{"formula": "Lu2NbO8V", "sg": "#5", "xc": "r2SCAN meta-GGA", "remark": "doubtful: it includes the strain energy of another functional's geometry", "excess enthalpy over a mechanical mixture of C2/c LuNbO4 and C2/c LuVO4 [meV atom⁻¹]": 6.841}